With OFR2, we obtain for orthorhombic AlBY (space group Cmcm) a formation energy of -0.32 eV per atom. With r2SCAN, we obtain for rhombohedral BiLiS2 (space group R-3m) a formation energy of -0.72 eV per atom. Calculations on tetragonal AsBSi2 (space group I-42d) with HSE06 (remark: doubtful: it includes the strain energy of another functional's geometry) yield a formation energy of -0.10 eV per atom. Calculations on FrCsAt2 (space group P4/mmm) with r2SCAN yield a formation energy of -1.79 eV per atom. With PET-OMAD-S (machine-learned potential), we obtain for hexagonal CuTe2Ti6 (space group P-62m) a formation energy of -0.43 eV per atom. With LDA, we obtain for monoclinic Hg2Mn2S3Te (space group Pm) a formation energy of -0.17 eV per atom. With PBEsol, we obtain for cubic La3S4Sc (space group Pm-3m) a formation energy of -2.08 eV per atom. Calculations on cubic BaY2O4 (barium yttrium oxide) (space group Fd-3m) with r2SCAN yield a formation energy of -3.57 eV per atom. With r2SCAN+D3(BJ), we obtain for BeAg2SnTe3Se (space group P1) a formation energy of -0.26 eV per atom. With HSE06, we obtain for monoclinic PbS2SeTeZn3 (space group Pm) a formation energy of -0.64 eV per atom. Calculations on monoclinic Hf2O4PbS2Sr (space group Cm) with LDA (remark: doubtful: it includes the strain energy of another functional's geometry) yield a formation energy of -2.73 eV per atom. Calculations on orthorhombic AsIn2O8V (space group Amm2) with r2SCAN+rVV10 (remark: doubtful: it includes the strain energy of another functional's geometry) yield a formation energy of -1.98 eV per atom.